Compound & Symmetry & Case & Method & Remark & Result & experiment \\
\hline
Li6CdTl5 & P3m1 & - & revTPSS & - & density of states within about 0.4 eV of the Fermi energy 0.332 states/eV per atom & - \\
bcc K & - & - & PBEsol & - & density of states within about 0.4 eV of the Fermi energy 0.780 states/eV per atom & - \\
ZrNbN$_{2}$ & No. 164 & Se atom occupying a N lattice site (next to 6 Nb), substitution level 1/16 & PBE & - & density of states within about 0.4 eV of the Fermi energy 0.330 states/eV per atom & - \\
W$_{2}$CoAl$_{5}$ & No. 123 & - & LDA & - & density of states within about 0.4 eV of the Fermi energy 0.529 states/eV per atom; spin polarisation near the Fermi level -36.09 %; highest spin magnetic moment among all atomic sites 1.152 μ_B & - \\
bcc Fe & - & - & revPBE & - & density of states within about 0.4 eV of the Fermi energy 0.918 states/eV per atom; spin polarisation near the Fermi level 30.69 %; highest spin magnetic moment among all atomic sites 2.124 μ_B & ordered moment = 2.2 μB (bcc, for Fe, 0 K, neutron diffraction) \\
WTi$_{3}$C$_{4}$ & No. 166 & neutral W-on-Ti antisite defect (site 2 of 2), 32-atom supercell & PBE & - & density of states within about 0.4 eV of the Fermi energy 0.322 states/eV per atom & - \\
PdSeS & No. 198 & - & PBE & doubtful: the average over energy may be far from the value at the Fermi level itself, and can even change the other way & density of states within about 0.4 eV of the Fermi energy 0.559 states/eV per atom & - \\
GeSi$_{4}$C$_{4}$Sn & No. 156 & - & r2SCAN & - & density of states within about 0.4 eV of the Fermi energy 0.126 states/eV per atom & - \\
SnGe$_{3}$ & No. 156 & - & LDA & - & density of states within about 0.4 eV of the Fermi energy 0.113 states/eV per atom & - \\
Mo$_{4}$MnPtNi$_{2}$ & No. 123 & - & PBE+rVV10L & - & density of states within about 0.4 eV of the Fermi energy 0.715 states/eV per atom & - \\
InAg$_{2}$AuO$_{2}$ & No. 11 & - & PW91 & - & density of states within about 0.4 eV of the Fermi energy 0.144 states/eV per atom & - \\
In$_{3}$Sn & No. 65 & Zn atom occupying an In lattice site (next to 10 In and 2 Sn), substitution level 1/24 & PBE & doubtful & density of states within about 0.4 eV of the Fermi energy 0.445 states/eV per atom & - \\
TiV2H4 & I41/a & - & PBE & - & density of states within about 0.4 eV of the Fermi energy 0.546 states/eV per atom & - \\
Mg2MoN2Cl & P-6m2 & Bi substituting for Mo, 1 in 4 & SCAN & - & density of states within about 0.4 eV of the Fermi energy 0.203 states/eV per atom & - \\
W$_{2}$Co$_{2}$BP & No. 31 & - & PBE & - & density of states within about 0.4 eV of the Fermi energy 0.617 states/eV per atom & - \\
HfTaSi2 & P4/mmm & neutral Hf-on-Ta antisite, 32-atom cell & r2SCAN & - & density of states within about 0.4 eV of the Fermi energy 0.445 states/eV per atom & - \\